Ba3Y2Cu2PtO10 (space group #12) was studied in DFT-r2SCAN, where its Pugh's ratio B/G equals 2.11, its speed of longitudinal sound waves equals 5.26 km/s, its transverse speed of sound equals 2.84 km/s, its average acoustic velocity equals 3.17 km/s, its Debye temp. equals 388 K and its minimum lattice thermal conductivity equals 1.0 W/mK. Within DFT-r2SCAN, Nd2MgTiO6 (neodymium magnesium titanate) (space group #14) is found to have a Pugh's ratio B/G of 1.80, a speed of longitudinal sound waves of 6.75 km/s, a transverse speed of sound of 3.81 km/s, an average acoustic velocity of 4.24 km/s, a Debye temp. of 553 K and a minimum lattice thermal conductivity of 1.5 W/mK. Within r2SCAN+U, SrNi2TeO6 (space group #146) is found to have a Pugh's ratio B/G of 2.28, a speed of longitudinal sound waves of 6.06 km/s, a transverse speed of sound of 3.19 km/s, an average acoustic velocity of 3.56 km/s, a Debye temp. of 463 K and a minimum lattice thermal conductivity of 1.3 W/mK. Within DFT-r2SCAN, Sc4AuGeC2 (space group #187) (remark: metallic, and in good metals electrons carry most of the heat) is found to have a Pugh's ratio B/G of 1.94, a speed of longitudinal sound waves of 5.62 km/s, a transverse speed of sound of 3.10 km/s, an average acoustic velocity of 3.46 km/s, a Debye temp. of 403 K and a minimum lattice thermal conductivity of 1.0 W/mK. Within DFT-r2SCAN, NbCuIn (space group #107) (remark: metallic, and in good metals electrons carry most of the heat) is found to have a Pugh's ratio B/G of 2.16, a speed of longitudinal sound waves of 5.03 km/s, a transverse speed of sound of 2.69 km/s, an average acoustic velocity of 3.00 km/s, a Debye temp. of 349 K and a minimum lattice thermal conductivity of 0.88 W/mK. Within r2SCAN+rVV10, Rb4Fe2S5 (space group #2) is found to have a Pugh's ratio B/G of 2.23, a speed of longitudinal sound waves of 3.19 km/s, a transverse speed of sound of 1.69 km/s, an average acoustic velocity of 1.89 km/s, a Debye temp. of 185 K and a minimum lattice thermal conductivity of 0.39 W/mK. TiNb5Sb2 (space group #115) was studied in DFT-r2SCAN (remark: metallic, and in good metals electrons carry most of the heat), where its Pugh's ratio B/G equals 2.61, its speed of longitudinal sound waves equals 5.49 km/s, its transverse speed of sound equals 2.76 km/s, its average acoustic velocity equals 3.10 km/s, its Debye temp. equals 350 K and its minimum lattice thermal conductivity equals 0.88 W/mK. La2PtCu (space group #26) was studied in DFT-r2SCAN (remark: metallic, and in good metals electrons carry most of the heat), where its Pugh's ratio B/G equals 4.36, its speed of longitudinal sound waves equals 3.22 km/s, its transverse speed of sound equals 1.35 km/s, its average acoustic velocity equals 1.53 km/s, its Debye temp. equals 155 K and its minimum lattice thermal conductivity equals 0.38 W/mK. Na2UO4 (space group Cmmm) was studied in DFT-r2SCAN, where its Pugh's ratio B/G equals 1.59, its speed of longitudinal sound waves equals 4.00 km/s, its transverse speed of sound equals 2.34 km/s, its average acoustic velocity equals 2.59 km/s, its Debye temp. equals 305 K and its minimum lattice thermal conductivity equals 0.76 W/mK. Sc2MnGeC (space group #123) was studied in DFT-r2SCAN (remark: metallic, and in good metals electrons carry most of the heat), where its Pugh's ratio B/G equals 1.29, its speed of longitudinal sound waves equals 6.82 km/s, its transverse speed of sound equals 4.21 km/s, its average acoustic velocity equals 4.64 km/s, its Debye temp. equals 548 K and its minimum lattice thermal conductivity equals 1.3 W/mK. As4S5 (space group P21/m) was studied in r2SCAN+rVV10, where its Pugh's ratio B/G equals 1.68, its speed of longitudinal sound waves equals 2.76 km/s, its transverse speed of sound equals 1.59 km/s, its average acoustic velocity equals 1.77 km/s, its Debye temp. equals 179 K and its minimum lattice thermal conductivity equals 0.38 W/mK. LiW6CCl18 (space group #1) was studied in r2SCAN+U, where its Pugh's ratio B/G equals 1.47, its speed of longitudinal sound waves equals 2.25 km/s, its transverse speed of sound equals 1.34 km/s, its average acoustic velocity equals 1.48 km/s, its Debye temp. equals 152 K and its minimum lattice thermal conductivity equals 0.32 W/mK.